At the r2SCAN+rVV10 level, MoOCl4 adsorbed on a full inhibitor layer of 3-hexyne (bound by hexyne → C6H9* + ½ H2; 3.3 per nm²), less one molecule per cell, on clean (110) facet of Mo (1.54 nm² of surface per supercell) shows a minimum Cl(molecule)–Mo(surface) distance of 2.44 Å, a minimum O(molecule)–Mo(surface) distance of 2.05 Å, a shortest Mo(molecule)–Mo(surface) distance of 2.65 Å, a vertical distance of the precursor's Mo above the undisturbed layer's highest heavy atom of -1.4 Å and an adsorbate net charge from Bader analysis of -1.83 e.